Calculated properties

compound, case, functional, remark, result
B substituting for Si at the metastable form of the coincidence interface of Si-terminated NiSi2(111) with N-terminated TiN(111), "Si replaced by a solute atom 0.2 Å from the interface, coverage one solute per 0.88 nm², 7 and 12 surface cells matched, relative rotation 10.9°, TiN strained -2.8% and -2.8%", r²SCAN, "not checked against measurements; an idealized interface, with no sites tried inside the TiN; the clean interface may be only metastable", impurity segregation energy with respect to a substitutional lattice site in bulk NiSi2 (negative if bound) -0.45 eV
substitutional B on the Si site at the Si-terminated NiSi2(111)/Ta-terminated WC-type TaN(0001) coincidence interface, "interfacial solute density of one atom per 0.88 nm², 7:12 surface cells in coincidence at 10.9°, TaN side strained by -1% and -1%", PBEsol, "not checked against measurements; an idealized interface, with no sites tried inside the TaN", "segregation energy at the most stable site, relative to a substitutional site in bulk NiSi2 (negative = favorable segregation) -0.99 eV"
Cl substituting for Si at the Σ5 (310)[001] symmetric tilt grain boundary in fluorite NiSi2, "substituting for Si 1.7 Å from the boundary plane, one solute atom per 0.92 nm²", r²SCAN, not checked against measurements; the solute relaxes over 1 Å off that site, impurity segregation energy with respect to a substitutional lattice site in bulk NiSi2 (negative if bound) -1.81 eV